Simulation summary

Calculations on H3O⁺-assisted Si–O scission of Si(NH2)2(OH)-OSiH3 (SiON cluster model) by H3PO4 in water (reactants plus 3 explicit H2O, preformed etchant complex conc. 1 M, associative mechanism) with LC-ωPBE-D3(BJ)/SMD//B3LYP-D4 (remark: this method missed its lab check) yield a Gibbs energy of the third intermediate relative to the separated reactants (adduct, 25 °C) of -26.8 kJ/mol, a Gibbs energy of the fourth intermediate relative to the separated reactants (adduct, 25 °C) of -90.2 kJ/mol, a Gibbs energy of the fifth transition state relative to the separated reactants (Si-O forms, 25 °C) of -58.3 kJ/mol, a Gibbs energy of the fifth intermediate relative to the separated reactants (adduct, 25 °C) of -84.7 kJ/mol, a Gibbs energy of the sixth intermediate relative to the separated reactants (adduct, 25 °C) of -83.6 kJ/mol and a Gibbs energy of the seventh intermediate relative to the separated reactants (adduct, 25 °C) of -68.7 kJ/mol.
With ωB97M-V/C-PCM//B3LYP-D4, we obtain for the aqueous cleavage of the Si-O bond of Si(NH2)2(OH)-OSiH3 (a cluster model of silicon oxynitride) by HO2⁻ (keeping its O-O bond) (1 M etchant, 3 more waters treated explicitly, associative channel) (remark: this method missed its lab check) a Gibbs energy of the third intermediate relative to the separated reactants (adduct, 25 °C) of 18.0 kJ/mol, a Gibbs energy of the fourth transition state relative to the separated reactants (Si-O breaks, 25 °C) of 51.3 kJ/mol and a Gibbs energy of the product complex relative to the separated reactants (25 °C) of 3.5 kJ/mol.
Calculations on Si–O bond cleavage in SiF3-OAl(OH)2(H2O) (aluminum silicate cluster model) by OH⁻ in aqueous solution (1 M etchant, 3 more waters treated explicitly, associative channel) with ωB97M-V/C-PCM//B3LYP-D4 (remark: this method missed its lab check; includes the metal's uptake of water; the metal may hold too few waters; forms with a further bridge, which can be much lower, were left out) yield a Gibbs energy of the third intermediate relative to the separated reactants (adduct, 25 °C) of -84.8 kJ/mol and a Gibbs energy of the product complex relative to the separated reactants (25 °C) of -75.1 kJ/mol.
Calculations on the aqueous MoO2(OH)-OMoO2OH + HF2⁻ reaction (Mo–O cleavage, MoO3 cluster model) (1 M etchant, 2 more waters treated explicitly, bond from the metal to the incoming group forms first) with PBE0-D3(BJ)/SMD//B3LYP-D4 (remark: this method missed its lab check; includes the metal's uptake of water; the metal may hold too few waters; forms with a further bridge, which can be much lower, were left out) yield a Gibbs energy of the third intermediate relative to the separated reactants (with the bond whole and a new group other than water on the metal, 25 °C) of -22.9 kJ/mol, a Gibbs energy of the fourth transition state relative to the separated reactants (Mo-O breaks, 25 °C) of -4.8 kJ/mol and a Gibbs energy of the product complex relative to the separated reactants (25 °C) of -24.6 kJ/mol.
With ωB97M-V/C-PCM//B3LYP-D4, we obtain for H3PO4-assisted hydrolysis of the Si–N bond in the SiCN cluster model SiF3-N(CH3)SiH3 in aqueous solution (1 M etchant, 3 more waters treated explicitly, associative channel) (remark: this method missed its lab check) a Gibbs energy of the third intermediate relative to the separated reactants (adduct, 25 °C) of -37.7 kJ/mol, a Gibbs energy of the fourth transition state relative to the separated reactants (Si-O breaks and H transfer, 25 °C) of 7.6 kJ/mol, a Gibbs energy of the fourth intermediate relative to the separated reactants (adduct, 25 °C) of -11.1 kJ/mol and a Gibbs energy of the product complex relative to the separated reactants (25 °C) of -23.7 kJ/mol.
With LC-ωPBE-D3(BJ)/SMD//B3LYP-D4, we obtain for H3PO4-mediated Si–O bond scission in the SiO2 model cluster SiF3-OSi(OH)3 in water (1 M etchant, 4 more waters treated explicitly, associative channel) (remark: this method missed its lab check) a Gibbs energy of the third intermediate relative to the separated reactants (adduct, 25 °C) of 14.8 kJ/mol, a Gibbs energy of the fourth intermediate relative to the separated reactants (adduct, 25 °C) of 31.8 kJ/mol and a Gibbs energy of the product complex relative to the separated reactants (25 °C) of 15.9 kJ/mol.
Calculations on the two-HF pathway for Si–N cleavage of the silicon nitride model cluster Si(NHSiH3)(NH2)2-NHSiH3 in water (reactants plus 3 explicit H2O, preformed etchant complex conc. 1 M, associative mechanism) with LC-ωPBE-D3(BJ)/SMD//B3LYP-D4 (remark: this method missed its lab check) yield a Gibbs energy of the third intermediate relative to the separated reactants (adduct, 25 °C) of -96.0 kJ/mol, a Gibbs energy of the fourth transition state relative to the separated reactants (H transfer, 25 °C) of -61.9 kJ/mol, a Gibbs energy of the fourth intermediate relative to the separated reactants (adduct, 25 °C) of -60.8 kJ/mol, a Gibbs energy of the fifth transition state relative to the separated reactants (H transfer, 25 °C) of -60.4 kJ/mol, a Gibbs energy of the fifth intermediate relative to the separated reactants (adduct, 25 °C) of -64.3 kJ/mol and a Gibbs energy of the sixth transition state relative to the separated reactants (Si-N breaks, 25 °C) of -45.0 kJ/mol.
Calculations on the reaction of H3O⁺(aq) with the SiO2 model cluster Si(OH)F2-OSiH3 that hydrolyzes the Si–O bond (1 M etchant, 6 more waters treated explicitly, associative channel) with LC-ωPBE-D3(BJ)/SMD//B3LYP-D4 (remark: this method missed its lab check; probably too high, as the hydronium must stay beside the bond) yield a Gibbs energy of the third intermediate relative to the separated reactants (adduct, 25 °C) of 59.2 kJ/mol and a Gibbs energy of the product complex relative to the separated reactants (25 °C) of 39.3 kJ/mol.
Calculations on the aqueous cleavage of the Zr-O bond of Zr(OH)3-OZr(OH)3 (a cluster model of ZrO2) by HF2⁻ (no further explicit waters, etchant at 1 mol/L, a path on which the metal first binds the new group) with LC-ωPBE-D3(BJ)/SMD//B3LYP-D4 (remark: this method missed its lab check; includes the metal's uptake of water; the metal may hold too few waters; with so few waters the separated reactants lie too high, so the etchant seems too reactive; forms with a further bridge, which can be much lower, were left out) yield a Gibbs energy of the third intermediate relative to the separated reactants (with the bond whole and a new group other than water on the metal, 25 °C) of -94.2 kJ/mol, a Gibbs energy of the fourth transition state relative to the separated reactants (Zr-O breaks, 25 °C) of -43.1 kJ/mol and a Gibbs energy of the product complex relative to the separated reactants (25 °C) of -57.8 kJ/mol.
With ωB97M-V/SMD//B3LYP-D4, we obtain for Si–N bond cleavage in the silicon nitride cluster model Si(NH2)(OH)2-N(SiH3)2 by F⁻ with NH4⁺ in aqueous solution (reactants plus 3 explicit H2O, preformed etchant complex conc. 1 M, associative mechanism) (remark: this method missed its lab check) a Gibbs energy of the third intermediate relative to the separated reactants (adduct, 25 °C) of 14.2 kJ/mol, a Gibbs energy of the fourth transition state relative to the separated reactants (Si-N breaks, 25 °C) of 28.0 kJ/mol and a Gibbs energy of the product complex relative to the separated reactants (25 °C) of -38.3 kJ/mol.
Calculations on the Si(NHSiH3)3-NH2 + NH3 reaction in water (Si–N bond breaking, silicon nitride cluster model) (1 M etchant, 3 more waters treated explicitly, associative channel) with LC-ωPBE-D3(BJ)/SMD//B3LYP-D4 (remark: this method missed its lab check) yield a Gibbs energy of the third intermediate relative to the separated reactants (adduct, 25 °C) of 56.0 kJ/mol, a Gibbs energy of the fourth transition state relative to the separated reactants (Si-N breaks, 25 °C) of 66.4 kJ/mol and a Gibbs energy of the product complex relative to the separated reactants (25 °C) of 11.9 kJ/mol.
Calculations on the aqueous cleavage of the Si-N bond of Si(NH2)2(OH)-NHSiH3 (a cluster model of silicon nitride) by acid hydrolysis with H3O⁺ (1 further explicit water, etchant at 1 mol/L, associative path) with LC-ωPBE-D3(BJ)/SMD//B3LYP-D4 (remark: this method missed its lab check; with so few waters the separated reactants lie too high, so the etchant seems too reactive) yield a Gibbs energy of the third intermediate relative to the separated reactants (adduct, 25 °C) of -74.8 kJ/mol, a Gibbs energy of the fourth transition state relative to the separated reactants (Si-N breaks, 25 °C) of -52.6 kJ/mol and a Gibbs energy of the product complex relative to the separated reactants (25 °C) of -130.6 kJ/mol.